Relaxed structures from a DFT study of N2 adsorbed on fluorinated rutile TiO2(110), with 5.2 terminal F and 5.2 bridging F per nm²

They can include metastable forms and reference structures, such as a clean host or a free molecule. Learned potentials proposed many of the starting structures, and made any amorphous part.

A slab (F12H12N2O72Ti36), relaxed in r2SCAN+rVV10 with the first 54 atoms held:
134
Lattice="10.9719 0 0 3.3121 10.4601 0 0 0 28" pbc="T T F"
H 0.694 0.504 5
H 3.074 2.247 5
H 5.455 3.991 5
H 7.835 5.734 5
H 10.216 7.477 5
H 12.597 9.221 5
H 6.2 1.511 5.433
O 2.484 1.582 5.391
O 4.865 3.325 5.391
H 8.581 3.255 5.433
H 10.962 4.998 5.433
O 7.245 5.068 5.391
H 2.371 6.741 5.433
O 9.626 6.812 5.391
H 4.751 8.485 5.433
O 12.007 8.555 5.391
H 7.132 10.228 5.433
O 3.415 10.299 5.391
O 6.676 0.872 6.001
O 9.057 2.615 6.001
O 11.438 4.358 6.001
O 2.846 6.102 6.001
O 5.227 7.845 6.001
O 7.608 9.588 6.001
Ti 0 0 7.27
Ti 5.486 0 7.27
O 9.032 0.152 7.27
O 4.321 1.591 7.27
Ti 2.381 1.743 7.27
Ti 7.867 1.743 7.27
O 11.413 1.895 7.27
O 6.701 3.335 7.27
Ti 4.761 3.487 7.27
Ti 10.247 3.487 7.27
O 2.821 3.639 7.27
O 9.082 5.078 7.27
Ti 1.656 5.23 7.27
Ti 7.142 5.23 7.27
O 5.202 5.382 7.27
O 11.463 6.821 7.27
Ti 4.037 6.973 7.27
Ti 9.523 6.973 7.27
O 7.583 7.125 7.27
O 2.871 8.565 7.27
Ti 6.417 8.717 7.27
Ti 11.903 8.717 7.27
O 9.963 8.869 7.27
O 5.252 10.308 7.27
O 6.676 0.872 8.538
O 9.057 2.615 8.538
O 11.438 4.358 8.538
O 2.846 6.102 8.538
O 5.227 7.845 8.538
O 7.608 9.588 8.538
O 2.405 1.734 9.28
O 4.786 3.477 9.28
O 7.167 5.221 9.28
O 9.548 6.964 9.28
O 11.928 8.708 9.28
O 3.337 10.451 9.28
O 8.619 0.723 10.53
Ti 6.679 0.851 10.497
O 4.76 0.998 10.544
O 11 2.466 10.529
Ti 9.059 2.597 10.5
O 7.141 2.741 10.546
O 2.408 4.209 10.53
Ti 11.44 4.337 10.5
O 9.522 4.485 10.543
O 4.789 5.953 10.528
Ti 2.849 6.081 10.497
O 11.902 6.228 10.546
O 7.17 7.696 10.529
Ti 5.229 7.826 10.499
O 3.311 7.972 10.544
O 9.55 9.439 10.528
Ti 7.611 9.568 10.499
O 5.692 9.715 10.544
Ti 1.158 0.825 10.572
Ti 3.54 2.568 10.573
Ti 5.919 4.312 10.573
Ti 8.3 6.055 10.573
Ti 10.681 7.797 10.573
Ti 13.06 9.542 10.572
O 2.393 1.739 11.822
O 4.773 3.483 11.82
O 7.155 5.225 11.821
O 9.535 6.968 11.821
O 11.916 8.713 11.82
O 3.325 10.456 11.822
O 6.693 0.854 12.519
O 9.08 2.603 12.523
O 11.451 4.339 12.523
O 2.867 6.087 12.519
O 5.245 7.829 12.521
O 7.626 9.573 12.521
Ti 5.452 0.055 13.714
Ti 7.832 1.799 13.705
Ti 10.213 3.542 13.729
Ti 12.593 5.285 13.705
Ti 4.002 7.028 13.714
Ti 6.383 8.771 13.711
O 9.03 0.168 13.806
O 4.359 1.554 13.767
O 11.41 1.91 13.818
O 6.736 3.297 13.766
O 2.817 3.653 13.806
O 9.119 5.04 13.774
O 5.199 5.397 13.807
O 11.499 6.785 13.766
O 7.58 7.14 13.807
O 2.907 8.525 13.767
O 9.96 8.884 13.807
O 5.289 10.27 13.766
Ti 10.947 0.043 13.9
Ti 2.356 1.787 13.9
Ti 4.736 3.53 13.902
Ti 7.116 5.273 13.903
Ti 9.498 7.017 13.903
Ti 11.878 8.76 13.902
F 6.689 0.867 15.017
F 9.056 2.609 15.019
F 11.453 4.364 15.019
F 2.856 6.095 15.017
F 5.238 7.84 15.019
F 7.618 9.583 15.019
F 2.446 1.678 15.652
F 4.81 3.431 15.653
F 7.189 5.173 15.654
F 9.574 6.92 15.654
F 11.953 8.662 15.653
F 3.366 10.386 15.652
N 11.03 2.429 17.384
N 11.398 1.941 18.289

A slab (F12H12N2O72Ti36), relaxed in r2SCAN+rVV10 with the first 54 atoms held:
134
Lattice="10.9719 0 0 3.3121 10.4601 0 0 0 28" pbc="T T F"
H 0.694 0.504 5
H 3.074 2.247 5
H 5.455 3.991 5
H 7.835 5.734 5
H 10.216 7.477 5
H 12.597 9.221 5
H 6.2 1.511 5.433
O 2.484 1.582 5.391
O 4.865 3.325 5.391
H 8.581 3.255 5.433
H 10.962 4.998 5.433
O 7.245 5.068 5.391
H 2.371 6.741 5.433
O 9.626 6.812 5.391
H 4.751 8.485 5.433
O 12.007 8.555 5.391
H 7.132 10.228 5.433
O 3.415 10.299 5.391
O 6.676 0.872 6.001
O 9.057 2.615 6.001
O 11.438 4.358 6.001
O 2.846 6.102 6.001
O 5.227 7.845 6.001
O 7.608 9.588 6.001
Ti 0 0 7.27
Ti 5.486 0 7.27
O 9.032 0.152 7.27
O 4.321 1.591 7.27
Ti 2.381 1.743 7.27
Ti 7.867 1.743 7.27
O 11.413 1.895 7.27
O 6.701 3.335 7.27
Ti 4.761 3.487 7.27
Ti 10.247 3.487 7.27
O 2.821 3.639 7.27
O 9.082 5.078 7.27
Ti 1.656 5.23 7.27
Ti 7.142 5.23 7.27
O 5.202 5.382 7.27
O 11.463 6.821 7.27
Ti 4.037 6.973 7.27
Ti 9.523 6.973 7.27
O 7.583 7.125 7.27
O 2.871 8.565 7.27
Ti 6.417 8.717 7.27
Ti 11.903 8.717 7.27
O 9.963 8.869 7.27
O 5.252 10.308 7.27
O 6.676 0.872 8.538
O 9.057 2.615 8.538
O 11.438 4.358 8.538
O 2.846 6.102 8.538
O 5.227 7.845 8.538
O 7.608 9.588 8.538
O 2.405 1.735 9.279
O 4.785 3.478 9.28
O 7.166 5.222 9.279
O 9.547 6.965 9.28
O 11.927 8.709 9.279
O 3.336 10.452 9.28
O 8.618 0.724 10.531
Ti 6.678 0.853 10.499
O 4.76 0.999 10.542
O 10.999 2.467 10.531
Ti 9.058 2.597 10.499
O 7.14 2.743 10.542
O 2.408 4.211 10.532
Ti 11.44 4.338 10.497
O 9.521 4.486 10.542
O 4.788 5.954 10.53
Ti 2.848 6.084 10.5
O 11.902 6.229 10.543
O 7.169 7.697 10.532
Ti 5.228 7.826 10.5
O 3.31 7.973 10.541
O 9.55 9.44 10.531
Ti 7.61 9.569 10.497
O 5.691 9.715 10.543
Ti 1.158 0.826 10.574
Ti 3.538 2.57 10.572
Ti 5.918 4.313 10.574
Ti 8.299 6.056 10.572
Ti 10.68 7.799 10.573
Ti 13.06 9.544 10.571
O 2.394 1.737 11.82
O 4.775 3.482 11.821
O 7.154 5.225 11.821
O 9.536 6.968 11.82
O 11.918 8.712 11.821
O 3.325 10.454 11.821
O 6.69 0.861 12.521
O 9.071 2.605 12.521
O 11.45 4.347 12.519
O 2.865 6.096 12.523
O 5.236 7.832 12.523
O 7.623 9.579 12.519
Ti 5.449 0.057 13.714
Ti 7.83 1.801 13.711
Ti 10.211 3.545 13.714
Ti 12.592 5.288 13.705
Ti 4 7.031 13.729
Ti 6.381 8.774 13.705
O 9.027 0.17 13.8
O 4.355 1.556 13.773
O 11.407 1.915 13.801
O 6.735 3.3 13.773
O 2.816 3.656 13.799
O 9.116 5.043 13.773
O 5.196 5.4 13.807
O 11.497 6.788 13.773
O 7.578 7.144 13.8
O 2.906 8.53 13.786
O 9.957 8.887 13.801
O 5.285 10.273 13.773
Ti 10.944 0.047 13.901
Ti 2.353 1.79 13.901
Ti 4.733 3.533 13.903
Ti 7.114 5.277 13.903
Ti 9.495 7.019 13.901
Ti 11.874 8.764 13.901
F 6.687 0.867 15.019
F 9.067 2.61 15.019
F 11.449 4.355 15.017
F 2.852 6.085 15.019
F 5.25 7.841 15.019
F 7.617 9.583 15.017
F 2.423 1.697 15.653
F 4.802 3.439 15.654
F 7.187 5.185 15.654
F 9.565 6.928 15.653
F 11.932 8.68 15.655
F 3.351 10.431 15.655
N 3.329 7.954 17.434
N 2.947 8.485 18.309

A slab (F12H12N2O72Ti36), relaxed in r2SCAN+rVV10 with the first 54 atoms held:
134
Lattice="10.9719 0 0 3.3121 10.4601 0 0 0 28" pbc="T T F"
H 0.694 0.504 5
H 3.074 2.247 5
H 5.455 3.991 5
H 7.835 5.734 5
H 10.216 7.477 5
H 12.597 9.221 5
H 6.2 1.511 5.433
O 2.484 1.582 5.391
O 4.865 3.325 5.391
H 8.581 3.255 5.433
H 10.962 4.998 5.433
O 7.245 5.068 5.391
H 2.371 6.741 5.433
O 9.626 6.812 5.391
H 4.751 8.485 5.433
O 12.007 8.555 5.391
H 7.132 10.228 5.433
O 3.415 10.299 5.391
O 6.676 0.872 6.001
O 9.057 2.615 6.001
O 11.438 4.358 6.001
O 2.846 6.102 6.001
O 5.227 7.845 6.001
O 7.608 9.588 6.001
Ti 0 0 7.27
Ti 5.486 0 7.27
O 9.032 0.152 7.27
O 4.321 1.591 7.27
Ti 2.381 1.743 7.27
Ti 7.867 1.743 7.27
O 11.413 1.895 7.27
O 6.701 3.335 7.27
Ti 4.761 3.487 7.27
Ti 10.247 3.487 7.27
O 2.821 3.639 7.27
O 9.082 5.078 7.27
Ti 1.656 5.23 7.27
Ti 7.142 5.23 7.27
O 5.202 5.382 7.27
O 11.463 6.821 7.27
Ti 4.037 6.973 7.27
Ti 9.523 6.973 7.27
O 7.583 7.125 7.27
O 2.871 8.565 7.27
Ti 6.417 8.717 7.27
Ti 11.903 8.717 7.27
O 9.963 8.869 7.27
O 5.252 10.308 7.27
O 6.676 0.872 8.538
O 9.057 2.615 8.538
O 11.438 4.358 8.538
O 2.846 6.102 8.538
O 5.227 7.845 8.538
O 7.608 9.588 8.538
O 2.405 1.735 9.28
O 4.785 3.478 9.28
O 7.166 5.222 9.28
O 9.546 6.965 9.28
O 11.927 8.709 9.28
O 3.336 10.452 9.28
O 8.619 0.724 10.53
Ti 6.679 0.854 10.5
O 4.76 0.999 10.543
O 10.999 2.467 10.532
Ti 9.058 2.596 10.5
O 7.14 2.742 10.541
O 2.408 4.21 10.53
Ti 11.44 4.34 10.497
O 9.521 4.485 10.544
O 4.789 5.954 10.531
Ti 2.848 6.083 10.499
O 11.902 6.229 10.542
O 7.169 7.697 10.531
Ti 5.229 7.827 10.499
O 3.311 7.972 10.543
O 9.55 9.441 10.532
Ti 7.609 9.569 10.497
O 5.691 9.715 10.542
Ti 1.157 0.826 10.573
Ti 3.539 2.569 10.572
Ti 5.919 4.313 10.573
Ti 8.3 6.056 10.572
Ti 10.681 7.8 10.573
Ti 13.061 9.543 10.572
O 2.394 1.737 11.82
O 4.776 3.482 11.821
O 7.155 5.224 11.821
O 9.536 6.967 11.82
O 11.917 8.712 11.821
O 3.325 10.454 11.821
O 6.695 0.866 12.523
O 9.066 2.602 12.523
O 11.454 4.349 12.519
O 2.861 6.091 12.521
O 5.242 7.835 12.521
O 7.62 9.576 12.519
Ti 5.451 0.057 13.705
Ti 7.831 1.8 13.73
Ti 10.211 3.543 13.704
Ti 12.592 5.287 13.715
Ti 4.001 7.03 13.711
Ti 6.382 8.774 13.715
O 9.027 0.17 13.807
O 4.356 1.558 13.772
O 11.408 1.913 13.8
O 6.735 3.299 13.787
O 2.815 3.656 13.801
O 9.115 5.042 13.772
O 5.197 5.4 13.801
O 11.497 6.786 13.773
O 7.578 7.144 13.801
O 2.905 8.53 13.773
O 9.958 8.886 13.8
O 5.286 10.273 13.773
Ti 10.945 0.046 13.903
Ti 2.353 1.789 13.901
Ti 4.733 3.533 13.902
Ti 7.114 5.277 13.901
Ti 9.495 7.019 13.901
Ti 11.876 8.762 13.903
F 6.683 0.855 15.019
F 9.08 2.61 15.018
F 11.447 4.353 15.017
F 2.858 6.097 15.019
F 5.238 7.839 15.019
F 7.619 9.585 15.017
F 2.424 1.697 15.653
F 4.789 3.449 15.656
F 7.181 5.201 15.655
F 9.566 6.927 15.653
F 11.945 8.668 15.654
F 3.357 10.414 15.654
N 7.159 2.723 17.433
N 6.776 3.247 18.312

A slab (F12H12N2O72Ti36), relaxed in r2SCAN+rVV10 with the first 54 atoms held:
134
Lattice="10.9719 0 0 3.3121 10.4601 0 0 0 28" pbc="T T F"
H 0.694 0.504 5
H 3.074 2.247 5
H 5.455 3.991 5
H 7.835 5.734 5
H 10.216 7.477 5
H 12.597 9.221 5
H 6.2 1.511 5.433
O 2.484 1.582 5.391
O 4.865 3.325 5.391
H 8.581 3.255 5.433
H 10.962 4.998 5.433
O 7.245 5.068 5.391
H 2.371 6.741 5.433
O 9.626 6.812 5.391
H 4.751 8.485 5.433
O 12.007 8.555 5.391
H 7.132 10.228 5.433
O 3.415 10.299 5.391
O 6.676 0.872 6.001
O 9.057 2.615 6.001
O 11.438 4.358 6.001
O 2.846 6.102 6.001
O 5.227 7.845 6.001
O 7.608 9.588 6.001
Ti 0 0 7.27
Ti 5.486 0 7.27
O 9.032 0.152 7.27
O 4.321 1.591 7.27
Ti 2.381 1.743 7.27
Ti 7.867 1.743 7.27
O 11.413 1.895 7.27
O 6.701 3.335 7.27
Ti 4.761 3.487 7.27
Ti 10.247 3.487 7.27
O 2.821 3.639 7.27
O 9.082 5.078 7.27
Ti 1.656 5.23 7.27
Ti 7.142 5.23 7.27
O 5.202 5.382 7.27
O 11.463 6.821 7.27
Ti 4.037 6.973 7.27
Ti 9.523 6.973 7.27
O 7.583 7.125 7.27
O 2.871 8.565 7.27
Ti 6.417 8.717 7.27
Ti 11.903 8.717 7.27
O 9.963 8.869 7.27
O 5.252 10.308 7.27
O 6.676 0.872 8.538
O 9.057 2.615 8.538
O 11.438 4.358 8.538
O 2.846 6.102 8.538
O 5.227 7.845 8.538
O 7.608 9.588 8.538
O 2.406 1.734 9.28
O 4.786 3.478 9.28
O 7.167 5.221 9.28
O 9.547 6.964 9.28
O 11.928 8.707 9.28
O 3.336 10.451 9.28
O 8.619 0.723 10.528
Ti 6.678 0.852 10.497
O 4.76 0.998 10.545
O 10.999 2.466 10.529
Ti 9.059 2.595 10.499
O 7.141 2.742 10.544
O 2.408 4.21 10.529
Ti 11.44 4.338 10.499
O 9.521 4.485 10.544
O 4.789 5.953 10.53
Ti 2.848 6.082 10.497
O 11.902 6.228 10.544
O 7.17 7.696 10.529
Ti 5.23 7.826 10.5
O 3.311 7.972 10.545
O 9.55 9.44 10.53
Ti 7.609 9.568 10.5
O 5.691 9.715 10.543
Ti 1.158 0.825 10.572
Ti 3.538 2.568 10.574
Ti 5.918 4.312 10.571
Ti 8.3 6.055 10.573
Ti 10.681 7.799 10.572
Ti 13.061 9.542 10.573
O 2.393 1.738 11.821
O 4.773 3.483 11.82
O 7.155 5.226 11.822
O 9.534 6.969 11.822
O 11.915 8.713 11.82
O 3.325 10.455 11.821
O 6.696 0.857 12.519
O 9.074 2.6 12.521
O 11.455 4.343 12.521
O 2.862 6.085 12.519
O 5.249 7.833 12.523
O 7.621 9.57 12.523
Ti 5.45 0.056 13.704
Ti 7.831 1.799 13.714
Ti 10.212 3.542 13.71
Ti 12.593 5.286 13.714
Ti 4.002 7.03 13.704
Ti 6.382 8.773 13.729
O 9.028 0.168 13.807
O 4.356 1.555 13.766
O 11.409 1.911 13.806
O 6.736 3.296 13.767
O 2.817 3.655 13.807
O 9.118 5.04 13.767
O 5.199 5.398 13.806
O 11.5 6.784 13.767
O 7.579 7.141 13.818
O 2.905 8.528 13.766
O 9.959 8.883 13.806
O 5.288 10.27 13.775
Ti 10.945 0.044 13.902
Ti 2.354 1.788 13.903
Ti 4.735 3.53 13.901
Ti 7.115 5.274 13.9
Ti 9.497 7.017 13.9
Ti 11.877 8.761 13.902
F 6.685 0.866 15.017
F 9.067 2.611 15.019
F 11.447 4.353 15.019
F 2.858 6.097 15.017
F 5.225 7.839 15.019
F 7.623 9.595 15.019
F 2.43 1.691 15.654
F 4.811 3.432 15.652
F 7.195 5.156 15.652
F 9.586 6.91 15.652
F 11.951 8.663 15.653
F 3.359 10.405 15.653
N 7.191 7.652 17.385
N 7.541 7.149 18.289
